{"compound": "ThCuAl", "space_group": "No. 194", "method": "DFT-r2SCAN", "magnetic moment [μB/atom]": 0.00}
{"compound": "Co3Rh2Pd4", "space_group": "C2/m", "method": "DFT-r2SCAN", "magnetic moment [μB/atom]": 1.10}
{"compound": "In8Ga6AlMoF32", "space_group": "No. 12", "method": "DFT-r2SCAN", "remark": "the magnetic order is undecided", "magnetic moment [μB/atom]": 0.06}
{"compound": "Ba2MgZnAs2F2", "space_group": "No. 115", "method": "DFT-r2SCAN", "magnetic moment [μB/atom]": 0.00}
{"compound": "Ac2C2N", "space_group": "No. 141", "method": "r2SCAN+rVV10", "magnetic moment [μB/atom]": 0.00}
{"compound": "Pb2LuTaO6", "space_group": "R3", "method": "r2SCAN+rVV10", "magnetic moment [μB/atom]": 0.00}
{"compound": "Ga3Te2S", "space_group": "No. 63", "method": "optB86b-vdW", "magnetic moment [μB/atom]": 0.00}
{"compound": "MgNiIrIn", "space_group": "No. 216", "method": "DFT-PBEsol", "magnetic moment [μB/atom]": 0.00}
{"compound": "Li3Cd20SbSe24", "space_group": "No. 146", "method": "r2SCAN+rVV10", "magnetic moment [μB/atom]": 0.00}
{"compound": "Ag6Ta5TeF36", "space_group": "No. 6", "method": "DFT-r2SCAN", "magnetic moment [μB/atom]": 0.00}
{"compound": "Cu2BeSiO4", "space_group": "No. 121", "method": "r2SCAN+rVV10", "magnetic moment [μB/atom]": 0.00}
{"compound": "KIrSb", "space_group": "P4/nmm", "method": "r2SCAN+rVV10", "magnetic moment [μB/atom]": 0.00}
{"compound": "Nb4MoO13", "space_group": "No. 6", "method": "DFT-r2SCAN", "magnetic moment [μB/atom]": 0.00}
{"compound": "NiPt2Bi3", "space_group": "No. 194", "method": "DFT-r2SCAN", "magnetic moment [μB/atom]": 0.00}
{"compound": "RbBaCuSnSe4", "space_group": "No. 82", "method": "DFT-HSE06", "magnetic moment [μB/atom]": 0.00}
{"compound": "MoSbAsTe2", "space_group": "No. 156", "method": "HSE06+D3", "magnetic moment [μB/atom]": 0.00}
{"compound": "Hf4Ta2PbB8Bi", "space_group": "Imm2", "method": "DFT-r2SCAN", "magnetic moment [μB/atom]": 0.00}
{"compound": "Sn", "space_group": "P6/mmm", "method": "r2SCAN+rVV10", "magnetic moment [μB/atom]": 0.00}
{"compound": "Nb2Mo3S8Cl2", "space_group": "No. 160", "method": "HSE06+D3", "magnetic moment [μB/atom]": 0.00}
{"compound": "Lu2ZnSe4", "space_group": "No. 164", "method": "r2SCAN+rVV10", "magnetic moment [μB/atom]": 0.00}
{"compound": "Ac6WO12", "space_group": "No. 148", "method": "DFT-r2SCAN", "magnetic moment [μB/atom]": 0.00}
{"compound": "TiNbC2", "space_group": "No. 166", "method": "DFT-r2SCAN", "magnetic moment [μB/atom]": 0.00}
{"compound": "SmLuO2I2", "space_group": "No. 99", "method": "DFT-r2SCAN", "remark": "4f moments left out", "magnetic moment [μB/atom]": 0.00}
{"compound": "KV2Mo2O8(AsO4)", "space_group": "P1", "method": "r2SCAN+rVV10", "magnetic moment [μB/atom]": 0.00}
{"compound": "Ho2NiSn6", "space_group": "No. 65", "method": "DFT-r2SCAN", "remark": "4f moments left out", "magnetic moment [μB/atom]": 0.00}
{"compound": "WMoTe4", "space_group": "No. 51", "method": "vdW-DF-cx", "magnetic moment [μB/atom]": 0.00}
{"compound": "Ca7Ag24AuF48", "space_group": "No. 35", "method": "DFT-r2SCAN", "remark": "the magnetic order is undecided", "magnetic moment [μB/atom]": 0.09}
{"compound": "Ni27Cu5Ge31B2", "space_group": "Pm", "method": "DFT-r2SCAN", "magnetic moment [μB/atom]": 0.00}
{"compound": "Zr4Ge3", "space_group": "I-43d", "method": "DFT-r2SCAN", "magnetic moment [μB/atom]": 0.00}
{"compound": "Fe4Pt3Ga", "space_group": "No. 139", "method": "DFT-r2SCAN", "magnetic moment [μB/atom]": 1.60}
{"compound": "Rb3Ba10Cu2Nb15O50", "space_group": "P2/m", "method": "DFT-r2SCAN", "magnetic moment [μB/atom]": 0.00}
{"compound": "LiSc2Nb6O11", "space_group": "No. 164", "method": "DFT-r2SCAN", "magnetic moment [μB/atom]": 0.00}